When an O atom (bonded to 1 In, 1 Ga and 1 Zn at 1.85 to 2.08 Å) in a-InGaZnO₄ obtained at a quenching rate of 3 K ps⁻¹ (melt-quench model no. 7, without defects) is calculated with LAK on r2SCAN geometries (remark: such values missed their lab check; a learned potential made the glass), the ¹⁷O quadrupolar coupling constant C_Q is 3.41 MHz.